trigonal Cd3S2Te [P3m1] was studied in PBEsol, where its elastic constant C44 equals 12.64 GPa, its VRH Poisson's ratio equals 0.368, its vL (polycrystal) equals 3.703 km s⁻¹, its vt (polycrystal) equals 1.692 km s⁻¹ and its θD from the mean sound velocity equals 187.6 K. Sn3S2Se4 [R3] was studied in PET-MAD-S 1.6+D3(BJ) (machine-learned potential), where its elastic constant C44 equals 9.93 GPa and its VRH Poisson's ratio equals 0.274.